Computed values

Q: What does PBE give for MoFePt₂ (110) in P4/mmm, no. 123 (3.8 Å thin film)?
A: The total magnetic moment per atom is 0.9 μ_B/atom.

Q: What does PBE give for Mn₃Sn (0001) in P6₃/mmc, no. 194 (6.4 Å thin film)?
A: The total magnetic moment per atom is 1.5 μ_B/atom.

Q: What does PBEsol give for EuLuV₂Se₈ in I4̄m2, no. 119?
A: The total magnetic moment per atom is 0.5 μ_B/atom.

Q: What does r²SCAN give for WTiO₄ (100) in Imm2, no. 44 (4.0 Å thin film)?
A: The total magnetic moment per atom is 0.3 μ_B/atom.